With rev-vdW-DF2, we obtain for HfBr₄ on an otherwise clean Ru(0001) surface (undissociated, 0.99 molecules/nm²) a shortest adsorbate–surface Hf–Ru distance of 2.55 Å.